DFT results

With LAK on r²SCAN geometries, we obtain for an O atom (bonded to 3 Ga; 3.78 Å from the defect) at interstitial H (charge -1; as H on metal; nearest metals In at 2.1 Å, In at 2.1 Å, Zn at 2.7 Å, Ga at 2.7 Å and In at 2.7 Å) in amorphous InGaZnO4 (remark: such values missed their lab check; a learned potential made the glass; usually not the lowest form at this charge) an electric quadrupole coupling constant C_Q of the O-17 nucleus of 4.97 MHz.